Calculated properties

Formula  Symmetry  Case  Functional  Remark  Surface energy [J/m²]
AgAlCl4  I-4  (001) surface  r2SCAN+rVV10  -  0.2
AgMg2InSe4  No. 8  (1 0 0) facet  r2SCAN+rVV10  may be polar  0.6
Ba2La2O5  Pnma  (141) surface  r²SCAN  -  0.7
Sr3Ni4In4  No. 217  (1 1 0) facet, without spin polarization  r²SCAN  -  0.8
Ag3NSeO3  No. 161  (11-20) facet  r2SCAN+rVV10  -  0.7
AgZnGaTe3  No. 122  (0 0 1) facet  r²SCAN  -  0.4
LiTiO2  No. 141  (1 0 0) facet  r²SCAN  -  1.1
Mg2Pt  No. 140  (1 1 0) facet  r²SCAN  -  1.1
orthorhombic ruthenium diboride  -  (1 1 0) facet  r²SCAN  -  2.2
PrZnGa3  I4mm  (213) surface  r²SCAN  -  1.0
SrZnSb2  Pnma  (410) surface  r2SCAN+rVV10  -  0.5
Cu2ZnSiTe2Se2  P1  (100) surface  r²SCAN  -  0.4